First-principles data

[DFT-r2SCAN] CaCd2Sb2 (space group #164): incompressibility = 44 GPa
[G0W0 from r2SCAN] Mo2CoB2 (space group #71): excited-electron lifetime at 2 eV from one-shot GW = 6.9 fs, inelastic mean free path of electrons at 2 eV from one-shot GW = 2.4 nm, inelastic mean free path of electrons at 5 eV from one-shot GW = 0.8 nm, inelastic lifetime τ of 2 eV holes in the G0W0 approximation = 4.5 fs, inelastic scattering length of holes at 2 eV in the G0W0 approximation = 1.4 nm